First-principles data

With r2SCAN+D3(BJ), we obtain for a 2D form of Pt2SnS6 [C2/m] (1 layer) an E_f of -0.5 eV atom⁻¹. Calculations on a (001)-oriented surface of titania [Pnma] (18.1 Å film) with DFT-PBE yield an E_vac − E_CBM of 3.9 eV. Experiment gives TiO2 (rutile, P42/mnm) an electron affinity of 3.9 eV (approximate). Calculations on the (110) surface of NiCuAl2 [P4/mmm] (6.2 Å film) with DFT (LDA) yield a work function φ of 4.8 eV. With PBE+D3, we obtain for a 2D form of Hg2SiO4 [Fddd] (1 layer) a VBM depth below vacuum of 6.6 eV. With DFT-PBE, we obtain for a neutral Si antisite on the Ge site (next to 3 Ge and 1 Si) in ordered Ge0.75Si0.25 [P3m1] (36-atom cell) a mean outward NN displacement Δr around the defect of -0.043 angstrom and a maximum host-atom displacement of 0.048 angstrom. Calculations on Ga at the Ge position (site 3 of 9) in ordered Sn0.25Ge0.75 [P3m1] (1 in 27) with DFT-r2SCAN yield a substitution energy E_sub of -0.1 eV. With DFT-PBE, we obtain for MoTa [Pm-3m] a transverse elastic wave velocity in the polycrystal of 2.398 km/s and a Debye temperature (elastic) of 312.9 K. With vdW-DF, we obtain for a (110)-oriented surface of zinc-blende silicon carbide (9.3 Å film, hydrogen-capped) an E_vac − E_CBM of 3.1 eV. Calculations on Ag at the Mg position in PbMgO3 [R3c] (25% Ag) with DFT-PBE yield a total magnetization of the cell of 1.048 μ_B and a largest atomic spin magnetic moment of 0.452 μ_B. With DFT-r2SCAN, we obtain for a (100)-oriented surface of IrWO4 [Cmmm] (13.2 Å film) a mean density of states in a window of roughly ±0.2 eV centred on EF of 0.451 states/eV per atom. Calculations on a neutral Ge vacancy (next to 5 Ge and 5 Ta) in Ta3Ge5Si [C2] (27-atom cell) with DFT (LDA) yield a mean density of states in a window of roughly ±0.4 eV centred on EF of 0.348 states/eV per atom. With DFT-PBE, we obtain for a (11-20)-oriented surface of SnSi2Ge3 [P3m1] (6.1 Å film, hydrogen-capped) a calculated minimum direct band gap of 1.466 eV. Calculations on CoMn [Pm-3m] with MEAM (force field) yield a V/N of 11 Å3/atom. Calculations on a (110)-oriented surface of SnSeS [Imma] (13.3 Å film) with HSE06@PBE yield an E_vac − E_CBM of 5.1 eV. Calculations on the (001) surface of PtGa [P213] (5.0 Å film) with DFT-r2SCAN yield an E_surf of 1.1 J m⁻². Calculations on ordered ZnS0.6Se0.4 [Cm] with DFT-PBE yield a cell length a of 6.808 angstrom, a cell parameter along the b axis of 3.931 angstrom and a c lattice constant of 16.25 angstrom.